## rearranged configuration of a-SiO2 with free surface OH after HCl adsorption at 5.5 molecules/nm², removal of one surface atom as H2O(g), surface unit cell of 1.45 nm²
rev-vdW-DF2//r²SCAN+rVV10 results
remark: not checked against measurements; a rebuilt layer, which a real surface needn't reach; an upper bound; one patch of a glass that a learned potential made
ΔE_rem (minimum over sites found, any ligands supplied by the surface): 0.63 eV

## P42/nmc-phase ZrO2 with 3.12% Al and 3.12% Ga cation substitution, compensated by vacancies on 1.56% of the O sites, cell and ions relaxed to zero stress, single Zr30AlGaO63 SQS cell
HSE06 on r²SCAN+rVV10 geometries results
remark: not checked against measurements
calculated E_gap (counting any defect levels): 5.52 eV

## O6 Pb2 Ti1 Zr1 (R3m, rhombohedral), H interstitial
r²SCAN with HSE06 band edges results
remark: a lower state may be missing
highest stable charge state: 1 e
lowest charge state that is stable: -1 e

## reaction of NbCl5 with N2H4 to form Nb(NH2NH)Cl4 and HCl in the gas phase
transition-state theory with Eckart tunneling on ωB97M-V//ωB97X-D3(BJ) results
remark: this method missed its lab check on rates; overstated, as the saddle lies below the reactants
log10 of the high-pressure-limit rate constant (cm³ molecule⁻¹ s⁻¹) at 100 °C: -13.2
log10 of the high-pressure-limit rate constant (cm³ molecule⁻¹ s⁻¹) at 200 °C: -13.6
log10 of the high-pressure-limit rate constant (cm³ molecule⁻¹ s⁻¹) at 300 °C: -13.9
log10 of the high-pressure-limit rate constant (cm³ molecule⁻¹ s⁻¹) at 400 °C: -14.1

## gas-phase dissociative electron attachment e⁻ + Zr(CF3)(OMe)3 → Zr(CF3)(OMe)2 + OCH3⁻
PBE0-D3(BJ)//ωB97X-D3(BJ) results
remark: not checked against measurements
thermodynamic threshold energy at 0 K: 3.41 eV

## beta-Si3N4 (0001) surface bearing 6.0 NH2 and 6.0 NH per nm², etch step (*N)2(*NH)SiF + HCOOH(g) → (*N)2SiF(OCHO)···*NH2 (HCOOH adding across the Si-N back bond (to *NH)), surface unit cell of 1.50 nm²
ωB97M-V//r²SCAN+rVV10 results
remark: not checked against measurements
adsorption energy of the reactant in the initial state, negative when bound: -0.61 eV
ΔE_rxn (separated reactants → product): 0.48 eV
ΔE_rxn (separated reactants → product, most favourable site found): 0.44 eV

## bare monoclinic HfO2(-111), reaction Hf* + Hdmae(g) → Hf(dmae)* + H* (on O) (dmae = 2-dimethylaminoethoxide) at a top Hf atom (originally bonded to 6 O), 1.31 nm² cell
ωB97M-V//r²SCAN+rVV10 results
remark: not checked against measurements
energy change on ligand uptake: -2.97 eV

## Cu2 O1 (Pn-3m, cubic), H dopant on an O site
G0W0 from r²SCAN + r²SCAN relaxation energies results
remark: spin-orbit coupling matters here, and is left out; the carriers probably lie mostly on the host's atoms; not converged with the cell's size; not checked against measurements
trap level Et − Ev (+1/0): 0.88 eV